DFT results

SrFI (P63/mmc) / HSE06 / calculated Eg^dir: 4.797 eV
B5N2P3 (Imm2), +3% biaxial strain in the (010) plane / HSE06@PBE / calculated Eg^dir: 1.659 eV
cinnabar (mercuric sulfide) (P3221), -0.75% biaxial strain in the (10-10) plane / HSE06@PBE / calculated Eg^dir: 1.952 eV; vs measured: unstrained HgS (hexagonal, P3121): band gap = 2.0 eV (300 K)
Li2SrNb2O7 (I4/mmm), -2% biaxial strain in the (001) plane / PBE / calculated Eg^dir: 2.030 eV
rock-salt silver(I) chloride, +0.8% biaxial strain in the (111) plane / GW (G0W0@PBE) / calculated Eg^dir: 4.743 eV; vs measured: unstrained AgCl (Fm-3m): smallest direct gap = 5.15 eV (single crystal, direct transition at zone centre)
Sc2InAlN4 (Pmmm), -1.5% biaxial strain in the (001) plane / r2SCAN0 / calculated Eg^dir: 2.977 eV
Ta2NbVO10 (Pm), +1.5% uniaxial strain along [001], other dimensions held / HSEsol / calculated Eg^dir: 3.053 eV
Y3Au3Sb4 (I-43d), -2.4% biaxial strain in the (001) plane / HSE06@PBE / calculated Eg^dir: 1.062 eV
Al2AsSb (P3m1), +2% uniaxial strain along [1-100] / PBEsol0 / calculated Eg^dir: 1.584 eV
rock-salt carborundum (Fm-3m), +3% biaxial strain in the (001) plane / GFN1-xTB (tight binding) / calculated Eg^dir: 4.805 eV; vs measured: unstrained SiC (cubic, F-43m): smallest direct gap = 6.0 eV (300 K)
GaAl2As3 (P3m1) / GW (G0W0@PBE) / calculated Eg^dir: 1.721 eV
hafnium orthosilicate (I41md), at 15 GPa / HSE06@PBE / calculated Eg^dir: 5.407 eV
Ba2ZrTiO6 (P4/mmm) / PBE / calculated Eg^dir: 2.397 eV
In2GaP2As (Imm2) / PBE+D2 / calculated Eg^dir: 0.685 eV
cadmium(II) iodide, 2D slab, +1% biaxial strain in its plane / LDA / calculated Eg^dir: 2.658 eV
Pb3ZrTi2O9 (Cmmm) / HSE06 / calculated Eg^dir: 3.320 eV